{"compound": "IrRu₃O₈", "space_group": "Cmmm", "system": "-1% biaxial strain in the (010) plane", "method": "DFT (r2SCAN)", "strain normal to the (010) plane [%]": 0.524}